Within r2SCAN+rVV10, Rb2MnAlSe4 (space group #70) is found to have a 4p orbital population per Rb atom (occupied states) of 6.0, a centroid of the occupied Rb 4p PDOS (EF = 0) of -10.94 eV, a 3d orbital population per Mn atom (occupied states) of 5.3, a centroid of the occupied Mn 3d PDOS (EF = 0) of -2.84 eV, a 3p orbital population per Al atom (occupied states) of 1.8 and a 4p orbital population per Se atom (occupied states) of 4.8.
Ac2ZrP2N6 (space group #166) was studied in r2SCAN, where its 6d orbital population per Ac atom (occupied states) equals 1.2, its mean energy of the filled actinium 6d states measured from the valence band edge equals -3.15 eV, its 5f orbital population per Ac atom (occupied states) equals 0.4, its mean energy of the filled actinium 5f states measured from the valence band edge equals -2.82 eV, its 4d orbital population per Zr atom (occupied states) equals 2.0 and its mean energy of the filled zirconium 4d states measured from the valence band edge equals -4.30 eV.